Simulation summary

Hf replacing Ca in monoclinic calcium tungstate (#15) (substituted fraction x = 1/4) was studied in DFT-r2SCAN, where its lattice parameter a equals 7.391 Å, its unit-cell parameter b equals 10.95 Å, its lattice constant c equals 5.185 Å, its ⟨dNN⟩ (dopant site, 8-fold coordination) equals 2.211 Å and its relative change in volume per atom equals -7.593 %.
Within r2SCAN+D3(BJ), F replacing O (2-fold site) in monoclinic CuSO3 (#12) (substituted fraction x = 1/18) is found to have a lattice parameter a of 6.574 Å, a unit-cell parameter b of 6.923 Å, a lattice constant c of 6.625 Å, a mean shortest interatomic distance from the doping site of 1.881 Å and a relative change in volume per atom of 0.457 %.
Na replacing Li in monoclinic K2Li2RhO4 (#12) (25% Na-doped) was studied in DFT-r2SCAN, where its lattice parameter a equals 12.14 Å, its unit-cell parameter b equals 3.285 Å, its lattice constant c equals 6.065 Å, its ⟨dNN⟩ (dopant site, 4-fold coordination) equals 2.146 Å and its relative change in volume per atom equals 6.850 %.
rhombohedral Mg2Pb2SnS5 (#160) was studied in DFT-r2SCAN, where its lattice parameter a equals 3.966 Å and its lattice constant c equals 49.85 Å.
tetragonal Mg2TiPd9 (#123) was studied in DFT-r2SCAN, where its lattice parameter a equals 3.911 Å and its lattice constant c equals 11.81 Å.
Within DFT-r2SCAN, Si replacing As (site 1 of 3) in monoclinic BaPt4As6 (#15) (4.17% Si-doped) is found to have a lattice parameter a of 8.744 Å, a unit-cell parameter b of 8.378 Å, a lattice constant c of 12.06 Å, a ⟨dNN⟩ (dopant site, 4-fold coordination) of 2.450 Å and a relative change in volume per atom of -0.230 %.
monoclinic Ta2NbCN2 (#8) was studied in DFT-r2SCAN, where its lattice parameter a equals 7.711 Å, its unit-cell parameter b equals 2.981 Å and its lattice constant c equals 11.79 Å.
rhombohedral Ba2LuBiO6 (#148) was studied in DFT-r2SCAN, where its lattice parameter a equals 6.049 Å and its lattice constant c equals 14.74 Å.
rhombohedral Bi2S2Te (#166) was studied in HSE06+D3, where its lattice parameter a equals 4.138 Å, its lattice constant c equals 29.41 Å, its mass density equals 6.965 g/cm^3, its average distance from each atom to its closest neighbor equals 2.829 Å and its mean interlayer distance equals 9.803 Å.
trigonal Mo7RuN8 (#156) was studied in DFT-r2SCAN, where its lattice parameter a equals 5.733 Å and its lattice constant c equals 5.642 Å.
Within r2SCAN+D3(BJ), orthorhombic TiMo3S6Se2 (#25) is found to have a lattice parameter a of 3.232 Å, a unit-cell parameter b of 12.33 Å and a lattice constant c of 5.638 Å.
rhombohedral GeHfO3 (#160) was studied in DFT-HSE06, where its lattice parameter a equals 5.774 Å, its lattice constant c equals 7.335 Å, its mass density equals 7.037 g/cm^3, its average distance from each atom to its closest neighbor equals 1.976 Å and its separation of the closest pair of atoms equals 1.966 Å.
Within DFT-r2SCAN, trigonal Mo3Co2NiSi3 (#156) is found to have a lattice parameter a of 3.794 Å, a lattice constant c of 10.20 Å, a mass density of 7.164 g/cm^3, an average distance from each atom to its closest neighbor of 2.341 Å and a separation of the closest pair of atoms of 2.258 Å.
Within DFT-r2SCAN, Sc replacing Pt in hexagonal Pt2B (#194) (substituted fraction x = 1/16) is found to have a lattice parameter a of 2.972 Å, a lattice constant c of 10.27 Å, a ⟨dNN⟩ (dopant site, 3-fold coordination) of 2.608 Å and a relative change in volume per atom of 2.102 %.
Within DFT-r2SCAN, tetragonal ZnSn3Te4 (#123) is found to have a lattice parameter a of 4.420 Å, a lattice constant c of 12.35 Å, a mass density of 6.416 g/cm^3, an average distance from each atom to its closest neighbor of 2.999 Å and an average distance d_avg from Zn to the 6 nearest atoms of 3.055 Å.
Within DFT-r2SCAN, monoclinic Sc2ZnSnN4 (#6) is found to have a lattice parameter a of 5.330 Å, a unit-cell parameter b of 3.470 Å and a lattice constant c of 6.028 Å.